Compound	Case	Theory	Remark	Minimum interatomic distance between Hf of the adsorbed molecule and C of the inhibitor layer [angstrom]	Height of the precursor Hf atom above the topmost heavy atom of the undisturbed layer [angstrom]	net molecular charge in the adsorbed state (Bader partitioning) [e]
a-SiO2 with a surface OH coverage of 4.1 per nm²	HfCl4 adsorbed on a full inhibitor layer of phenol (bound by phenol + OH* → C6H5O* + H2O; 4.1 per nm²), less one molecule per cell,, 1.45 nm² cell	r2SCAN+rVV10	one patch of a glass that a learned potential made; the slab has a lower form	3.69	-0.1	-0.03